Simulation summary

Compound, Case, Functional, Remark, Result
Ti(cyclo[CCHCHCHCH])Cl3 adsorbed on Al-terminated γ-TiAl(110), -, optB88-vdW//rev-vdW-DF2, the same calculation in rev-vdW-DF2 missed its lab check, "ΔEf [Ti(s), CH₄(g), HCl(g), H₂(g) reference] -0.36 eV"
interstitial O₂ in an amorphous In–Ga–Zn oxide with atomic ratio In:Ga:Zn = 1:1:2, "site next to a void, relaxing at q = 0 to triplet O₂ with no O–metal bonds, Fermi level at the CBM, referenced to gas-phase O₂", HSE06 (relaxed in HSE06), "a learned potential made the glass; not checked against measurements, and a related check on crystals missed; without dispersion; one site in one model", "defect formation energy, q = 0 0.46 eV; defect formation energy, q = -1 0.15 eV; defect formation energy, q = -2 -0.28 eV"
F occupying the oxygen site in a-InGaZnO₄ cooled from the melt at 3 K/ps, "in place of an O atom that was bonded to Ga at 1.84 and 1.86 Å and In at 2.20 Å, Fermi level at the bottom of the conduction band, with 1/2 F₂ and 1/2 O₂ as references", HISS, a learned potential made the glass; not checked against measurements; one site in one model, "defect formation energy, q = +1 0.49 eV; defect formation energy, q = -1 1.16 eV"
Rh(C2H4)2Cp adsorbed on Rh(111) precovered with 3.8 NH per nm², surface cell area 1.57 nm², r²SCAN+rVV10//rev-vdW-DF2, the same calculation in rev-vdW-DF2 missed its lab check on clean surfaces; the slab's lower magnetic state isn't used, formation energy (against Rh(C2H4)2Cp(g)) -1.21 eV; change in adsorption energy relative to the clean surface (positive = weaker binding) 0.57 eV
Ru(chd) adsorbed on Ru(0001) precovered with 7.5 CO per nm², "1.59 nm² cell, chd: 1,3-cyclohexadiene", rev-vdW-DF2, this method missed its lab check on clean surfaces, formation energy E_f with respect to solid ruthenium and gaseous CH₄ and H₂ 5.75 eV
CH₃C(O)N/Ni(111), -, rev-vdW-DF2, this method missed its lab check, "formation energy referenced to gas-phase CH₄, NH₃, H₂O and H₂ 1.94 eV"
a vacancy of Nb in amorphous Ni60Nb40, mean over sites, RPBE on r²SCAN geometries, not checked against measurements; a learned potential made the glass; only 2 sites gave a value; sites were chosen for an easy hop of the host's atom, E_f (vs. bulk Nb) 2.28 eV
an O vacancy near the interface of amorphous SiO2 on amorphous InGaZnO4, "3.3 Å into the amorphous InGaZnO4 from interface 1, at a site bonded to 1 Ga + 1 In + 2 Zn, Fermi level at the VBM of amorphous InGaZnO4, against O2 molecules", HISS, one site in one model; includes a wider rearrangement of the stack; not converged with the cell's size; a lower structure may be missing; not checked against measurements, formation energy (q = +2) -3.03 eV